Calculated properties

At the SevenNet-l3i5 (machine-learned potential) level, Pb2P2O5 (Immm) (remark: without LO-TO splitting) shows a highest optical phonon frequency at Γ of 815 cm^-1.
According to SevenNet-l3i5 (machine-learned potential), Mg2Zr2CoPdIn2 (P-4m2, no. 115) (remark: doubtful: it relaxed to a cell whose proportions differ from the given one's by over 8%; without LO-TO splitting) has a highest optical phonon frequency at Γ of 246 cm^-1.
At the PET-OMat-S (machine-learned potential) level, Hf5S4 (I4/m) (remark: without LO-TO splitting) shows a highest optical phonon frequency at Γ of 299 cm^-1.
At the vdW-DF2 level, Sr2InBi5 (I4/mmm, no. 139) (remark: without LO-TO splitting) shows a highest optical phonon frequency at Γ of 95 cm^-1.